With DFT-PBE, we obtain for a neutral missing W atom (v_W) in Hf2WTiC4 (C2/m) (32-atom simulation cell) a DOS near E_F (about ±0.4 eV) of 0.259 states/eV per atom. Calculations on vanadium on the Hf site in ordered Hf0.5Zr0.5N (P-3m1) (1 out of 8) with rev-vdW-DF2 yield a DOS near E_F (about ±0.4 eV) of 0.307 states/eV per atom.